Simulation summary

| compound | space group | theory | result |
|---|---|---|---|
| Ti2CrB2 | P4/mbm, No. 127 | DFT-PBEsol | calculated Eg 0.00 eV |
| LaAsP4 | P21/m, No. 11 | DFT-HSE06 | calculated minimum vertical gap between the valence and conduction bands 1.42 eV |